Calculations on Ga2 La1 Mg1 Pd1 [Imm2, #44] with r2SCAN meta-GGA yield a Ga 4s orbital occupancy per atom of 1.2, a normalized first moment of the occupied Ga 4s projected density of states about EF of -6.29 eV, a Ga 4p orbital occupancy per atom of 2.4 and a normalized first moment of the occupied Ga 4p projected density of states about EF of -2.33 eV.